Computed values

Task: estimate the r2SCAN ΔSCF on r2SCAN+rVV10 geometries result for an I atom (in H2ISi; bonded to Si) of reacted SiH2I2 (split into H2ISi (on O) and I (on Zn)) on clean amorphous InGaZnO₄ surface (coverage 0.86 per nm²) (remark: its lab check passed, but had no case like this; one small patch, and a learned potential made the glass; other products may be lower).
Answer: core-level I 3d5/2 binding energy (from the vacuum level of the adsorbate-free surface, calibrated to one measured line) 625.91 eV

Task: estimate the r²SCAN result for slip by 1/2[1-10] on (111) in cubic carbon (C) (space group Fd3̄m) (in the shuffle set, with 10×10²⁰ free electrons per cm³) (remark: not checked against measurements).
Answer: unstable stacking fault energy (also relaxed sideways) 7808 mJ/m² and fraction of the slip at the energy's maximum (also relaxed sideways) 0.5

Q: What does r2SCAN+rVV10 give for SiMe2Cl2 adsorbed on hydroxylated monoclinic HfO2(-111), with 2.3 terminal OH and 2.3 bridging OH per nm² (coverage 0.76 per nm², reacted: split into SiC2H6Cl (on Hf and O) and Cl (on Hf), 1 Si-Cl bond opened) (remark: not checked against measurements; other products may be lower)?
A: The reactive adsorption energy from the gas (negative if exothermic) is -2.30 eV.

Q: What does PBE0-D3(BJ)//ωB97X-D3(BJ) give for the gas-phase dissociative ionization e⁻ + MeNHNH2 → NHMe⁺ (rearranged) + NH2 + 2 e⁻ (parent molecule: methylhydrazine)?
A: The thermochemical threshold energy at 0 K is 8.72 eV.

Q: What does RPBE ΔSCF on r2SCAN+rVV10 geometries give for a surface Ni atom (bonded to 4 Si, and to Cl of the adsorbate; 0.2 Å above the adsorbate-free surface's top heavy atom) beside intact adsorbed AlCl3 on bare NiSi(010), in the setting Pnma, whose b is the shortest axis (coverage 0.89 per nm²) (remark: its lab check passed, but had no case like this; the thin slab distorts; the surface is metastable, as it has a lower form)?
A: The core-level Ni 2p3/2 binding-energy shift (relative to the substrate's own line) is -0.83 eV.

Task: estimate the HSE06 on r2SCAN+rVV10 geometries result for TiO₂ (anatase, 12 f.u.) with 2 of the Ti sites occupied by Gd and 1 of the O sites vacant (lowest arrangement found, stress-free) (remark: the same calculation in r2SCAN+rVV10 missed its lab check; the rutile cell is partly reconstructed; the rutile cell can't hold a distortion that may lower it; the anatase cell is partly reconstructed; these methods wrongly put other TiO2 phases below rutile).
Answer: energy relative to the rutile phase -85.6 meV per formula unit

Task: estimate the r²SCAN result for B2 RhGa (space group Pm-3m) (r2SCAN structure).
Answer: mean Fermi velocity 8.13 ×10⁵ m/s

Q: What does transition-state theory on HSE06-D3(BJ)//r2SCAN+rVV10 give for MoF6 adsorbed on amorphous Ta₂O₅ surface with an OH density of 4.7 nm⁻² (1.27 nm² cell, gas at 10 Pa) (remark: not checked against measurements; includes a surface proton's move; one patch of a glass that a learned potential made; the slab has a lower form)?
A: The log10 of the equilibrium fractional coverage by the intact molecule, ignoring reactions (250 °C) is -0.1.

Task: estimate the HSE result for the vacancy–gallium complex (V_Si–Ga_Si) in diamond cubic silicon (charge 0, spin 1/2, about Cs symmetry, nucleus: Si with 4 Si at 2.36 Å, 3.83 Å from the atom with the most spin) (remark: the isotropic part lacks core polarization).
Answer: isotropic ²⁹Si hyperfine coupling a -25.2 MHz and axial ²⁹Si hyperfine coupling b (A∥ = a + 2b) -4.28 MHz

Task: estimate the PBEsol ΔSCF on r2SCAN+rVV10 geometries result for a Ti atom (in Cl3Ti; bonded to 3 Cl, and to 2 O and Ru of the surface) of the adsorbed product of the step TiCl4 → TiCl3* + Cl* on Ru(0001) with one hcp-bound O atom per four top-layer Ru atoms (2×2 periodicity) (coverage 0.99 per nm²) (remark: its lab check passed, but had no case like this; its calibration, in a metal, may not carry over; the product may have lower forms; less sure for a transition metal in a compound).
Answer: core-level Ti 2p3/2 binding energy (from the Fermi level, calibrated to one measured line) 455.38 eV

Q: What does harmonic transition-state theory on RPBE//rev-vdW-DF2 give for the reaction CH3CH2OH* → CH3CHOH* + H* on Ir(111) precovered with 11.6 F per nm² (1.03 nm² cell) (remark: any barrier to entering the layer is left out)?
A: The log10 of the reaction probability per collision from the gas (300 °C, if the layer doesn't block it) is -3.3.

Q: What does HSE06 on r2SCAN geometries give for a Zn atom (bonded to 4 O; 3.09 Å from the defect) at interstitial H (charge -1; as a hydroxyl; nearest metals Ga at 2.4 Å, Zn at 2.5 Å, Zn at 2.5 Å, Zn at 2.6 Å and Zn at 3.0 Å) in amorphous gallium zinc oxide with an atomic Ga:Zn ratio of 1:5 (remark: such values missed their lab check; a learned potential made the glass; it may ionize in a larger cell; metals trap two of the electrons, and in HSE06 such forms are almost never as stable as charge +1; includes a lasting rearrangement of the glass; the sign means little, as η is near 1)?
A: The quadrupole coupling C_Q of ⁶⁷Zn is -21.4 MHz.

Q: What does r2SCAN+rVV10 give for one Ne atom in hydrogenated amorphous silicon nitride (SiN:H) with 20% H (modelled as Si44N62H26) (at one cell's bottleneck, in a ring of 6 Si and 6 N atoms, centred 1.18 Å from the nearest atom of the undisturbed glass, closest contact Ne to H 1.85 Å, at the transition state) (remark: the glass is a bond-switching model)?
A: The Bader charge of Ne is -0.07 e, the largest displacement of an atom of the glass is 0.75 Å and the strain energy of the glass is 0.69 eV.

Q: What does HSE06 at r2SCAN's lattice give for the hydrogen–vacancy complex (Hᵢ–V_N) in orthorhombic disilicon dinitride oxide (Si₂N₂O) (space group Cmc2₁) (charge -2, C1 symmetry)?
A: The bond length H-Si (at the defect) is 1.571 Å.

Q: What does harmonic transition-state theory on RPBE//rev-vdW-DF2 give for the splitting of adsorbed cyclo[CH(SiCl₂)CHCHCHCH] into surface-bound cyclopentadienyl and SiCl₂ on the silicon-terminated (210) face of TiSi (lattice constants b < c < a) (remark: the saddle has no imaginary mode on a rigid slab; the saddle is mainly another motion than the bond's breaking)?
A: The log10 of the forward rate constant in s⁻¹ (200 °C) is 7.2, the log10 of the forward rate constant in s⁻¹ (300 °C) is 8.0, the log10 of the forward rate constant in s⁻¹ (400 °C) is 8.5 and the log10 of the backward rate constant in s⁻¹ (300 °C, per site at unit coverages) is 6.0.

Task: estimate the HSE06 on r2SCAN geometries result for an O atom (bonded to 3 In; to 3 In and 1 Ga without the defect; 2.95 Å from the defect) at an O vacancy holding one H (charge -1; as H on metal; the missing O was bonded to 3 In; nearest metals In at 1.6 Å, In at 2.1 Å, Ga at 3.1 Å, In at 3.5 Å and In at 3.6 Å) in amorphous indium gallium oxide with an atomic In:Ga ratio of 1:1 (remark: such values missed their lab check; a learned potential made the glass; it may ionize in a larger cell; metals trap two of the electrons, and in HSE06 such forms are almost never as stable as charge +1).
Answer: quadrupole coupling C_Q of ¹⁷O 4.91 MHz

Task: estimate the ωB97M-V//ωB97X-D3(BJ) result for gaseous MoCl3Br (name: bromotrichloromolybdenum).
Answer: Mo 4d share of the orbital emptied by vertical ionization 59 %, Cl 3p share of the orbital emptied by vertical ionization 27 %, Br 4p share of the orbital emptied by vertical ionization 11 % and root-mean-square radius of the orbital emptied by vertical ionization 1.8 Å

Q: What does rev-vdW-DF2//r2SCAN+rVV10 give for the reaction RuCpEt(CO)2 → Ru(C5H5)(CO)2* + Et* (RuCpEt(CO)2 = dicarbonyl(cyclopentadienyl)(ethyl)ruthenium) on clean copper (111) surface (0.88 nm² cell) (remark: not checked against measurements)?
A: The reaction energy (from the separated reactants to the adsorbed products) is -1.07 eV.

Task: estimate the r2SCAN-D4//PBE0-D3(BJ) result for the gas-phase reaction Ta(NtBu)(NEtMe)3 + NH3 → Ta(NtBu)(NH2)(NEtMe)2 + HNEtMe (remark: not checked against measurements).
Answer: reaction enthalpy at 298 K 6.1 kJ/mol

Q: What does PBEsol ΔSCF on r2SCAN+rVV10 geometries give for a C atom (in C7H11HfO2; bonded to 3 H and C) of the adsorbed product of the step O-Hf(MeCp)2(OMe)* + H2O → O-Hf(MeCp)(OH)(OMe)* + MeCpH (earlier: Hf(MeCp)2Me(OMe) binds at O-H and loses Me as CH4) on (101) surface of α-cristobalite SiO₂ with a single-silanol density of 4.9 nm⁻² (coverage 0.61 per nm²) (remark: not checked against measurements; the product may have lower forms)?
A: The core-level C 1s binding-energy shift (relative to C bonded to 3 H and C in gaseous Hf(MeCp)2Me(OMe)) is 0.14 eV.

Q: What does RPBE at r2SCAN's lattice give for the carbon–carbon complex (C_Si–C_Si) in beta-silicon nitride (charge -2, Cs symmetry, local vibrational mode: the 2nd highest of 3 found about its light atoms, in a phonon gap) (remark: its lab check passed, but had no case like this; further local modes may be missing)?
A: The harmonic wavenumber (84-site cell, one k-point) is 772 cm-1.

Task: estimate the r2SCAN+rVV10 result for the band of the Al-O stretch of OH bonded to Al (mixed with the motion of the slab's own bonds; 5 modes per cell) on hydroxylated alpha-Al₂O₃ (11̄02) carrying 4.1 × 10¹⁴ terminal and 4.1 × 10¹⁴ bridging OH per cm² (1.2 nm² cell) (remark: such values missed their lab check in r2SCAN+rVV10).
Answer: harmonic wavenumber (intensity-weighted mean) 686 cm-1 and harmonic wavenumber with D in place of H 679 cm-1

Task: estimate the ωB97X-D3(BJ) result for gaseous ZrF(OH)⁺ (doublet, cation of: fluoro(hydroxo)zirconium).
Answer: Zr-F distance 1.855 Å, Zr-O distance 1.847 Å and F-Zr-O angle 114 degrees

Task: estimate the r2SCAN+rVV10 result for monoclinic (P21/c) ZrO2 with La on 12.5% of the cation sites, Ge on 6.25% of the cation sites and compensating vacancies on 3.12% of the O sites (stress-free, one quasi-random Zr26La4Ge2O62 cell).
Answer: mean static permittivity (at fixed strain) 20.3, lowest principal static permittivity (at fixed strain) 17.5, middle principal static permittivity (at fixed strain) 21.4 and highest principal static permittivity (at fixed strain) 22.2

Task: estimate the PBE0-D3(BJ) on r2SCAN+rVV10 geometries result for the reaction Si-O + H2O → Si-OH + H-O of one molecule with one Si-O bond in amorphous SiOCN (hydrogen content 11 at.%, cell composition Si₄₀O₄₀N₁₈C₁₀H₁₄) (at one 1.62 Å bond picked as typical, with the attacked Si bonded to 3 O and 1 N, and the leaving O to 2 Si at an angle of 120° to the bond) (remark: the glass is a bond-switching model; the attacked bond doesn't fully break).
Answer: calculated gap of the cell at Γ (at the transition state) 6.60 eV and calculated gap of the cell at Γ (in the product) 6.62 eV

Task: estimate the ωB97M-V without VV10//ωB97X-D3(BJ) result for gaseous SiCl(NMe2) (name: chloro(dimethylamido)silicon).
Answer: dipole moment 2.97 D

Q: What does B2GP-PLYP-D3(BJ)//ωB97X-D3(BJ) give for gaseous SiEt (name: ethylsilicon) (remark: not checked against measurements)?
A: The vertical ionization energy is 6.96 eV, the adiabatic ionization energy is 6.77 eV, the vertical electron affinity is 0.74 eV and the anion vertical detachment energy is 0.87 eV.

Q: What does rev-vdW-DF2 give for the MoSi₂(101̄1) surface reaction SiF₃I* → SiF₂I* + F* (hexagonal crystal structure, Si-terminated slab) (remark: this method missed its lab check; a lower path, on which other bonds change too, may exist; further bonds break past the saddle)?
A: The activation barrier from the adsorbed reactant is 1.08 eV and the energy of the transition state relative to the gas-phase reactant is 0.73 eV.

Q: What does r2SCAN+rVV10 with HSE06 band edges give for the copper interstitial in zinc-blende indium arsenide (remark: a lower state may be missing; a further charge may be stable; this method missed its lab check)?
A: The highest stable charge is 1 e and the lowest stable charge is 0.00 e.

Task: estimate the r2SCAN+rVV10//rev-vdW-DF2 result for HiPr-amd adsorbed on Al-terminated θ-CuAl2(001) (HiPr-amd: N,N'-diisopropylacetamidine) (remark: the same calculation in rev-vdW-DF2 missed its lab check).
Answer: adsorption energy (negative if bound) -2.01 eV and formation energy (against CH4(g), NH3(g) and H2(g)) 5.59 eV

Q: What does rev-vdW-DF2 give for the reaction SiI2N(C(CH3)(NCH(CH3)2))(CH(CH3)2)* → iPr-amd* + SiI2* on Si-terminated NiSi2(111) (iPr-amd: N,N'-diisopropylacetamidinate) (remark: this method missed its lab check; a reactant or product has no intact minimum; further bonds break past the saddle)?
A: The activation barrier from the adsorbed reactant is 0.68 eV.

Task: estimate the r²SCAN result for Cl at the Cu(111)/TaN(0001) coincidence interface with Ta-terminated WC-type TaN (one solute atom per 0.66 nm², matched at 4:3 surface cells, rotated by 30°, TaN strained by -0.6% and -0.6%) (remark: this method missed its lab check; an idealized interface, with no sites tried inside the TaN; the host has moments that may be an artifact; the conductor would break within itself first).
Answer: Rice-Wang change in the work of separation per solute atom (negative if embrittling) (solute on the TaN fracture surface) -4.93 eV and change in the work of separation per area (solute on the TaN fracture surface) -1.19 J/m²